Calculations on an oxygen vacancy near the a-Al₂O₃/β-Ga₂O₃(2̄01) interface (z = 3.4 Å into a-Al₂O₃ (z = 0 at interface 2), bonding neighbors: 3 Al) with HISS (remark: one site in one model; one charge is only metastable; a nearby site is lower; a lower state of another sort isn't counted; a lower structure may be missing; the same calculation in HSE06 missed its lab check) yield a transition level above valence band of β-Ga2O3 (+2/+1) of 5.50 eV.
Calculations on an O vacancy near the interface of amorphous SiO2 on β-Ga2O3(-201) (1.4 Å into the amorphous SiO2 from interface 1, at a site bonded to 2 Si) with HISS (remark: one site in one model; a metastable level in HSE06; not converged with the cell's size; the same calculation in HSE06 missed its lab check) yield a transition level above valence band of β-Ga2O3 (+2/+1) of 4.81 eV.